DFT results

With HSE06 hybrid DFT, we obtain for a (112̄0)-oriented film of CuFeSb (~8 Å thick, outermost Cu replaced by Au) an average DOS within approximately ±0.2 eV of the Fermi level of 0.305 states/eV per atom, a spin polarization P close to the Fermi level of 15.24 % and a largest local spin magnetic moment μ_spin of 3.167 Bohr magnetons. With HSE06 hybrid DFT, we obtain for the La₂Fe₃ (101̄0) surface (P3̄m1, trigonal) (film 10.5 angstroms in thickness) an average DOS within approximately ±0.2 eV of the Fermi level of 0.436 states/eV per atom, a spin polarization P close to the Fermi level of 1.81 % and a largest local spin magnetic moment μ_spin of 2.875 Bohr magnetons. Calculations on the Sc₃Ru₂Pt (110) surface (P4/mmm, tetragonal) (film 9.1 angstroms in thickness) with HSE06 hybrid DFT yield an average DOS within approximately ±0.2 eV of the Fermi level of 0.565 states/eV per atom. With v2-sregTM, we obtain for the Y₃CBi (100) surface (P4/mbm, tetragonal) (film 6.9 angstroms in thickness) an average DOS within approximately ±0.2 eV of the Fermi level of 0.806 states/eV per atom.